First-principles data

compound; symmetry; theory; remark; energy of mixing from BaSb and BaAs in the C2/m structure [meV/atom]
Ba4SbAs3; P1; rMS-RPBEl; doubtful: it includes the strain energy of another functional's geometry; 15.88